Simulation summary

According to v2-sregTM, the (110) ZnCo2Ge surface in P4/mmm, no. 123 (8.0 Å film) has a density of states N(E) averaged over approximately EF ± 0.2 eV of 0.791 states/eV per atom.

According to PBEsol, the (11-20) ScYSe2 surface in R3m, no. 160 (3.8 Å film) has a density of states N(E) averaged over approximately EF ± 0.2 eV of 0.906 states/eV per atom.

At the PBEsol level, the (10-11) surface of Sc3Zr2N4 in R-3m (11.0 Å film) shows a density of states N(E) averaged over approximately EF ± 0.2 eV of 0.512 states/eV per atom.

At the r²SCAN level, the (110) Zr4CN3 surface in P4/mmm, no. 123 (6.9 Å film) (remark: doubtful) shows a density of states N(E) averaged over approximately EF ± 0.2 eV of 0.218 states/eV per atom.